DFT results

When the (110) facet of GaCuRhTa [F-43m] (4.3-Å-thick slab) is calculated with PBEsol+DMFT, the calculated bandgap energy is 0.0 eV.